First-principles data

1. Mg2Si5N8 [Cc], at 600 K: r2SCAN frequency at 50% cumulative lattice thermal conductivity 77 cm^-1, frequency at 90% cumulative lattice thermal conductivity 418 cm^-1